First-principles data

Crystal; Case; Method; Remark; Result
amorphous 5:1:3 indium-gallium-zinc oxide; metal atom (of those within 4 Å) whose 1s level changes most at interstitial H (charge +1); LAK ΔSCF on r2SCAN geometries; "not checked against measurements; a learned potential made the glass; some sites include a lasting rearrangement of the glass"; 1σ spread of the In 3d core-level binding-energy shift over 8 sites where that atom is In 0.27 eV
amorphous In-Zn oxide (In:Zn = 5:1); "metal with a share of the trapped electrons at interstitial H (charge -1; with two electrons trapped on metals)"; r2SCAN ΔSCF; "not checked against measurements; a learned potential made the glass; most sites may ionize in a larger cell; most sites include a lasting rearrangement of the glass; most sites are probably less stable than at charge +1"; 1σ spread of the In 3d core-level binding-energy shift over 13 sites where that atom is In 0.20 eV